DFT results

compound	symmetry	functional	remark	mixing energy relative to SnCu and SnAg in the P63/mmc structure [meV atom⁻¹]
Sn3Cu2Ag	R-3c	AM05	doubtful: it includes the strain energy of another functional's geometry	23.19
rhombohedral Sn₆CuAg₅	R3̄	PBEsol	doubtful: the cell and its end members may not have kept one structure	8.789